DFT results

We ran r2SCAN+rVV10 on B0.663C0.337:H glass (17 at.% H, ρ = 2.052 g/cm³) (remark: a learned potential made the glass; this method failed its lab check; its conductivities tend to be low) and found that its κ at room temperature in the Allen-Feldman model is 1.32 W/m·K and its thermal diffusivity a (T = 300 K) is 0.577 mm²/s.

We ran r²SCAN on (Al0.7B0.3)2O3 glass (remark: a learned potential made the glass) and found that its static k value is 6.734.